Ir in Fm-3m, free-standing 1.09 nm thick (110) film, 8 atomic layers, with 9.5 H atoms/nm² adsorbed in an ordered layer on the top face; r2SCAN (remark: not checked against measurements; for the clean film: magnetic here, unlike the bulk, perhaps spuriously); adsorption energy per H atom (against ½ H2, negative if bound, without zero-point energy): -0.64 eV
the gas-phase dissociation InH3(CO) → InH3 + CO; PBE0-D3(BJ)//ωB97X-D3(BJ) (remark: not checked against measurements); bond dissociation energy at 0 K: 0.26 eV
H$_{3}$O⁺-assisted hydrolysis of Ga(OH)$_{2}$(H$_{2}$O)–AsH$_{2}$ (a cluster mimicking GaAs) at the Ga–As bond in water, hydrolytic pathway, 1 M etchant, 3 added explicit waters; ωB97M-V/SMD//B3LYP-D4 (remark: this method missed its lab check; includes the metal's uptake of water; the metal may hold too few waters); electronic energy of the reactant complex relative to the separated reactants: -92.3 kJ/mol; electronic energy of the first transition state relative to the separated reactants (H transfer): -4.7 kJ/mol; electronic energy of the intermediate relative to the separated reactants (with the bond whole and no new group other than water on the metal): -53.7 kJ/mol; electronic energy of the second transition state relative to the separated reactants (Ga-As breaks): -57.0 kJ/mol; electronic energy of the product complex relative to the separated reactants: -57.3 kJ/mol
ZB GaAs, interstitial cobalt atom; DD-RSH-CAM (remark: a lower state may be missing; a further charge may be stable; this method missed its lab check); lowest stable charge: 0.00 e
2H-MoSe$_{2}$ in #194, interstitial nickel atom; r²SCAN+rVV10 with HSE06 band edges (remark: a lower state may be missing; less sure for a partly filled d or f shell); transition level above valence band (+1/0): 0.21 eV; transition level below conduction band (+1/0): 1.18 eV
unpassivated a-Al$_{2}$O$_{3}$ surface, reaction SiMe3(NMe2) → SiMe3* + NMe2* (dissociative adsorption), simulation cell of area 1.11 nm²; r²SCAN+rVV10 (remark: one patch of a glass that a learned potential made; so low a frequency is only rough); lower bound on the transition state's imaginary frequency: 46 cm-1
H–Ru pair (neutral atoms, isolated), spin treatment: unrestricted, state: lowest found; scalar-relativistic LDA (remark: unlike r2SCAN's); net number of unpaired spins (0.05 Å apart): 1; net number of unpaired spins (0.07 Å apart): 1; net number of unpaired spins (0.1 Å apart): 1; net number of unpaired spins (0.125 Å apart): 1; net number of unpaired spins (0.15 Å apart): 1; net number of unpaired spins (0.2 Å apart): 1
4H-SiC in P63mc, B on Si's site next to a vacancy of C, in its lowest form at each charge; r2SCAN (remark: not checked against measurements); relaxation volume (charge -1, Fermi level at the valence band top): -6.4 Å³; relaxation volume (charge -1, Fermi level at the conduction band bottom): -6.8 Å³; slope of the formation energy with tensile biaxial strain in the (001) plane (charge -1, Fermi level at the valence band top): 308 meV/%; slope of the formation energy with tensile strain under uniaxial stress along [100] (charge -1, Fermi level at the valence band top, minimum over orientations): 36 meV/%; slope of the formation energy with tensile strain under uniaxial stress along [100] (charge -1, Fermi level at the valence band top, maximum over orientations): 246 meV/%
a-InGaZnO (In:Ga:Zn = 2:1:1) with one O atom replaced by Cl, O site originally coordinated by two Zn (1.99, 2.02 Å) and two In (2.15, 2.17 Å), Fermi level at the CBM, relative to ½Cl$_{2}$ and ½O$_{2}$; DD-PBE0 (remark: a learned potential made the glass; not checked against measurements; one site in one model; includes a lasting rearrangement of the glass); formation energy (charge -1): 2.26 eV
Al-Lu compound Al$_{2}$Lu in #227, Al-rich by 0.2 at.%; PBEsol + transition-state theory with r²SCAN vibrations (remark: the same calculation in r2SCAN missed its lab check on diffusion in compounds; a lower path may exist); Arrhenius activation energy at 300 °C of the net-transport (not tracer) diffusivity of Lu: 1.90 eV; log10 of the net-transport (not tracer) diffusivity of Lu in cm²/s at 100 °C: -30.1; log10 of the net-transport (not tracer) diffusivity of Lu in cm²/s at 300 °C: -21.2; log10 of the net-transport (not tracer) diffusivity of Lu in cm²/s at 400 °C: -18.7
Ru(0001), with a quarter layer of O in hcp hollows (2×2), C atom (bonded to H, 2 C and Ru, and to Ru of the surface) of intact adsorbed Ru(EtCp)2, coverage 0.99 per nm²; RPBE ΔSCF on r²SCAN+rVV10 geometries (remark: not checked against measurements); core-level C 1s binding-energy shift (relative to C bonded to H, 2 C and Ru in gaseous Ru(EtCp)2, 1.43, 1.43 and 2.18 Å from its heavy neighbours, after adding the adsorbate-free surface's work function): -0.28 eV
the aqueous cleavage of the Si-O bond of Si(OSiH3)F2-OSiH3 (a cluster model of SiO2) by NH3, 3 further explicit waters, etchant at 1 mol/L, associative path; LC-ωPBE-D3(BJ)/SMD//B3LYP-D4 (remark: this method missed its lab check); Gibbs energy of the third intermediate relative to the separated reactants (adduct, 25 °C): 39.4 kJ/mol; Gibbs energy of the fourth transition state relative to the separated reactants (Si-O breaks, 25 °C): 48.2 kJ/mol; Gibbs energy of the product complex relative to the separated reactants (25 °C): 21.6 kJ/mol